clean (0001) surface of ruthenium in comparison with amorphous SiO2 bearing 4.1 OH per square nanometer, initial uptake of WCl5 with no inhibitor, p_precursor = 10 Pa | transition-state theory on rev-vdW-DF2//r2SCAN+rVV10 (no better than guessing on published processes) (remark: this method missed its lab check on sticking probabilities; first steps on ideal surfaces, not a film's selectivity; one patch of a glass that a learned potential made; the slab has a lower form; this approach missed its lab check on selectivity; uptake on Ru(0001) may be too high) | log10 of the uptake rate on Ru(0001) over that on SiO2 (250 °C): 1.3 | log10 of the uptake rate on Ru(0001) over that on SiO2 (400 °C): 2.0 | log10 of the uptake rate on Ru(0001) over that on SiO2 (550 °C): 2.3